According to DFT (r2SCAN), cubic Rb2AgScBr6 (Fm-3m) has a theoretical density of 4.09 g/cm³, a signed distance to the hull of all other phases (positive above) of 11 meV atom⁻¹ and a crystal binding energy relative to isolated atoms of 3.33 eV atom⁻¹.

At the DFT (r2SCAN) level, tetragonal Lu2Cu2In (P4/mbm) shows a theoretical density of 9.99 g/cm³, a signed distance to the hull of all other phases (positive above) of -40 meV atom⁻¹, a crystal binding energy relative to isolated atoms of 4.20 eV atom⁻¹ and a density of states at the Fermi level of 0.67 per eV per atom.

According to DFT (r2SCAN), monoclinic Y4Co4Ga (C2/m) has a bandwidth of hyperbolic dispersion of 0.00 eV, a CIELAB chroma C*ab of 1, a perceptual lightness L* of 78, an a* of 0.00, a color coordinate b* of 1 and a lowest of the three principal plasma energies of 2.29 eV.

According to r²SCAN+rVV10, orthorhombic Zr4Al2S (Amm2) has a bulk modulus K of 115 GPa.

According to r²SCAN+U, rhombohedral CuGeO3 (R-3) has a theoretical density of 3.58 g/cm³ and a signed distance to the hull of all other phases (positive above) of 42 meV atom⁻¹. Measurements on CuGeO3 (Pmma) find a density of 5.11 g/cm³.

At the DFT (r2SCAN) level, Na2CdSiO4 (I-42m) shows an enthalpy of formation of -2.19 eV atom⁻¹.

At the DFT (r2SCAN) level, hexagonal InAlO3 (P63/mmc) shows a largest principal value of the r2SCAN BTE lattice thermal conductivity tensor at 300 K of 30.20 W m-1 K-1.

According to Meep, on r²SCAN with the gap of HSE06, orthorhombic SrLa2O4 (Pnma) has a wire grid polarizer contrast ratio at 193 nm of 14.9 dB and a WGP transmission T (λ = 193 nm) of 35 %.

At the hybrid DFT (HSE06) level, rhombohedral Y4C2F (R3m) shows a theoretical density of 4.67 g/cm³.

At the r²SCAN+rVV10 level, a (103)-oriented orthorhombic V5GaC2 surface (Immm) shows a surface formation energy of 2.88 J m-2.

At the DFT (r2SCAN) level, hexagonal Gd3Ni7B2 (P63/mmc) shows a mean atomic volume of 13.2 Å3/atom.

At the DFT (r2SCAN) level, cubic Zr2MoIn (Fm-3m) (spin-orbit: if heavy) shows a phonon-limited resistivity at 300 K along the most conductive direction (r2SCAN, with any spin-orbit correction) of 35.39 μΩ cm, a maximum-to-minimum directional resistivity ratio from r2SCAN with any spin-orbit coupling correction of 1.00, a phonon contribution to the resistivity at 77 K from Ziman's formula with the r2SCAN functional and any spin-orbit coupling (SOC) correction of 5.82 μΩ cm, a (1/ρ)(dρ/dT) of the phonon-limited resistivity at 300 K in r2SCAN with any SOC correction of 0.358 % per K, an electron transport relaxation time τtr at 300 K (Drude model, r2SCAN, incl. any SOC correction) of 11.6 fs and a Drude plasma energy at the r2SCAN level, with any correction for the spin-orbit interaction of 3.45 eV.

At the DFT (r2SCAN) level, tetragonal YPt2Zn4 (P42/mnm) shows a shear modulus G of 30 GPa and a modulus of elasticity of 83 GPa.

At the DFT (r2SCAN) level, the (103) surface of Gd2O2Te (I4/mmm) shows a surface formation energy of 0.78 J m-2.

At the r²SCAN, for the best-conducting or the mean polarisation level, orthorhombic La3Mg4Si4 (Immm) (remark: above a zero of ε1 at 0.38 eV that is too damped to count) shows a lowest plasmon energy ħω_p (highest-conductivity or averaged polarization) of 13.21 eV.

According to hybrid DFT (HSE06), AgBiOTe (P4/nmm) has a net magnetization of 0.00 μB per atom.